Calculated properties

DFT (r2SCAN) run on low-density a-InGaZnO4 (ρ = 4.75 g/cm³), In atom (bonded to 6 O; 3.56 Å from the defect) at an O vacancy (charge +2; the missing O was bonded to 3 In and 1 Ga; nearest metals In at 2.0 Å, Ga at 2.2 Å, In at 2.4 Å, In at 2.8 Å and Zn at 3.5 Å) (remark: not checked against measurements; a learned potential made the glass; without the cell's charged background, about 0.2 eV higher per unit of positive charge; with the core hole its sign may differ) finished: In 1s binding energy shift without final-state effects, relative to the In average in the defect-free film = 0.40 eV, defect-induced initial-state shift in the In 1s binding energy of the same atom = 0.02 eV